Simulation summary

| formula | space group | theory | remark | calculated band gap [eV] |
|---|---|---|---|---|
| CuClI | #2 | HSEsol | doubtful: the run may have ended in a false, metastable or unconverged electronic or spin state | 0.00 |